Computed values

With HSE, we obtain for the beryllium–hydrogen complex (Be<sub>C</sub>–H<sub>i</sub>) in carbon in Fd-3m (charge 0, spin 1/2, about Cs symmetry, nucleus: C with 3 C at 1.50 to 1.51 Å, 1 H at 1.65 Å and 1 Be at 1.80 Å, with the most spin) (remark: probably depends on the cell's size) a smallest-magnitude principal value of the ¹³C hyperfine tensor of 25.5 MHz, a ¹³C hyperfine tensor eigenvalue with the second-largest absolute value of 25.6 MHz, a principal ¹³C hyperfine coupling constant of largest magnitude of 132 MHz and a core contribution to A<sub>iso</sub>(¹³C) of -40.4 MHz.
With DD-RSH-CAM, we obtain for interstitial nickel (Ni<sub>i</sub>) in In<sub>4</sub>AsP<sub>3</sub> in P-43m (alloy with an ordered atomic arrangement) (remark: a lower state may be missing; this method missed its lab check on levels) a zero-phonon line (ZPL) for hole capture at q = +1 of 0.69 eV.
Calculations on NH<sub>2</sub> on Cl-precovered Ru(0001) (6.9 Cl/nm²) (A = 1.02 nm²) with RPBE//rev-vdW-DF2 (remark: the same calculation in rev-vdW-DF2 missed its lab check on clean surfaces) yield a formation energy relative to NH<sub>3</sub>(g) and H<sub>2</sub>(g) of 0.52 eV and a change in adsorption energy relative to the clean surface (positive = weaker binding) of 0.70 eV.
Calculations on 2D TiOI<sub>2</sub> (monolayer, NbOI<sub>2</sub> prototype) (initialized with a polar distortion and relaxed) with HSE06 on r²SCAN+rVV10 geometries (remark: not checked against measurements) yield a valence band edge E<sub>v</sub> at the zone centre relative to the vacuum above the top surface of -5.866 eV and a zone-center conduction-band minimum (CBM) measured from the upper-surface vacuum level of -4.655 eV.
With HSE, we obtain for the nitrogen–nitrogen complex (NO–NO) in HZO in Pc (polar orthorhombic phase, Hf and Zr in alternate (001) planes, charge +1, spin 1/2, on the O site with 1 Hf and 2 Zr at a mean 2.11 Å and the O site with 1 Hf and 2 Zr at a mean 2.11 Å, about C1 symmetry, nucleus: Zr with 5 O at 2.05 to 2.22 Å and 2 N at 2.06 to 2.20 Å, 2.06 Å from the atom with the most spin) (remark: the isotropic part is numerically unsure by about 3 MHz; the isotropic part lacks core polarization) a ⁹¹Zr isotropic hyperfine coupling constant of 8.11 MHz.
Calculations on an O atom (bonded to C, and to Al of the surface; O-C 1.33 Å, O-surface Al 1.77 Å; one of 2 alike) of intact adsorbed Mo(CO)6 on bare AlN(10-10) (coverage 1.08 per nm²) with r²SCAN ΔSCF on r²SCAN+rVV10 geometries (remark: its lab check passed, but had no case like this; a bond of the surface opens) yield an O 1s BE (vs. E<sub>vac</sub> of the adsorbate-free surface, one-point calibration to experiment) of 535.99 eV.
With r²SCAN on HSE06 geometries, we obtain for Tc on Al's site in alpha-Al2O3 in R-3c (charge 0, spin 1, about C1 symmetry, nucleus: O with 3 Al at 1.82 to 1.96 Å and 1 Tc at 2.04 Å, 2.04 Å from the atom with the most spin) a ¹⁷O C<sub>Q</sub> of 2.47 MHz and a net spin within the atom's Voronoi cell of 0.046 electrons.
With PBEsol ΔSCF on r²SCAN+rVV10 geometries, we obtain for a Si atom (bonded to 4 F, and to O of the surface) of intact adsorbed SiF4 on bare anatase-phase TiO<sub>2</sub> (101) substrate (adsorption density 0.86 nm⁻²) (remark: not checked against measurements; at best metastable, as a reacted form is lower) a Si 2p3/2 core-level shift with respect to Si bound to 4 F atoms in gaseous SiF<sub>4</sub> of -2.74 eV.
Calculations on the Ni-F complex formed by replacing two Cu atoms with one Ni and one F in copper in Fm-3m (108-site supercell, pair separation 2.09 Å, lattice-site separation 2.53 Å, 4 common host neighbors) with RPBE on rescaled r²SCAN geometries (remark: the same calculation in r2SCAN missed its lab check on indium's pairs in Cu and Ag) yield a pair binding energy (positive when binding is favorable) of -0.128 eV.
Calculations on chlorine on the phosphorus site (ClP) in zinc-blende gallium(III) phosphide in F-43m (charge q = 0, with off-site relaxation of Cl) with HSE (remark: rough, as an atom is too loosely held to be harmonic) yield an on-site force constant of Cl along the softest direction of 1.1 eV/Å², a middle eigenvalue of the on-site force-constant matrix of Cl of 4.6 eV/Å² and a Cl self-force constant along the stiffest principal axis of 7.8 eV/Å².
Calculations on bcc Ta Σ5 (310)[001] symmetrical tilt grain boundary with Cu impurity (one solute per 1.04 nm² of boundary area) with r²SCAN (remark: only its sign was checked against measurements; the host has moments that may be an artifact; the cut leaves faces that lie above the crystal's plain ones) yield a Δ(2γ_int) per solute atom in the Rice-Wang model, solute at its most stable site on either fracture surface (negative = embrittling) of -0.51 eV and a change in the Griffith work of interfacial separation due to the solute (most stable site on either fracture surface) of -0.08 J/m2.
With PBEsol on r²SCAN geometries, we obtain for vacancy-assisted osmium migration in molybdenum mononitride in Pnma (replacing molybdenum, paired with a molybdenum vacancy, with b < c < a) (remark: not checked against measurements; the perfect host can distort, which makes this less sure) a vacancy–solute binding energy, positive for attraction of 0.38 eV.
With r²SCAN, we obtain for a Ga atom (bonded to 4 O; 3.80 Å from the defect) at an O vacancy with one H 2.4 Å away (charge -1; as H on metal; the missing O was bonded to 2 Ga and 1 Zn; the metals nearest to the vacant site are Ga at 1.5 Å, Zn at 1.7 Å, Ga at 2.1 Å, Ga at 2.6 Å and Ga at 2.9 Å) in a-Ga-Zn-O (cation ratio Ga:Zn = 5:1) (remark: such values missed their lab check; a learned potential made the glass; metals trap two of the electrons) a ⁷¹Ga C_Q of 8.1 MHz and an EFG tensor asymmetry of 0.36.
With RPBE ΔSCF on r²SCAN+rVV10 geometries, we obtain for a surface W atom (bonded to 10 W, and to O of the adsorbate; level with the adsorbate-free surface's top heavy atom; one of 2 alike) beside the adsorbed product of the step OH* → O* + H* (earlier: OH is adsorbed alone) on clean W(110) (adsorption density 0.88 nm⁻²) (remark: its lab check passed, but had no case like this; the product may have lower forms) an E<sub>B</sub>(W 4f7/2) (E<sub>F</sub> = 0, calibrated to one experimental line) of 31.31 eV and a W 4f7/2 core-level shift with respect to the substrate line of -0.09 eV.
With HSE, we obtain for Ge on Bi's site in rhombohedral Bi2Te3 in R-3m (with the pure elements as reservoirs) (remark: not checked against measurements) a formation energy (E<sub>F</sub> = E<sub>g</sub>/2) of 0.59 eV, a stable charge state q at midgap E<sub>F</sub> of -1 e, a charge-state +1 formation energy (E<sub>F</sub> at the VB maximum) of 0.93 eV and a charge-state -1 formation energy (E<sub>F</sub> at the VB maximum) of 1.02 eV.
With r²SCAN+rVV10//rev-vdW-DF2, we obtain for the fragmentation of Rh(100)-bound SiH<sub>2</sub>OC(CF<sub>3</sub>)(CHC(CF<sub>3</sub>)(O)) into SiH<sub>2</sub> and hexafluoroacetylacetonate (hfac) adsorbates (hfac: hexafluoroacetylacetonate) (remark: the same calculation in rev-vdW-DF2 missed its lab check; the saddle is mainly another motion than the bond's breaking; a reactant or product has no intact minimum; further bonds break past the saddle) an intrinsic activation energy of the surface step, from the adsorbed reactant of 0.02 eV.